Within r2SCAN, C in an interstitial position (Cᵢ) in AlNY₃ (Pm3̄m) is found to have a binding energy of a single interstitial C atom of -0.31 eV, a volume change on inserting one C atom of 4.5 Å³ and a change in total cell magnetisation on addition of one carbon atom of 0.00 μB.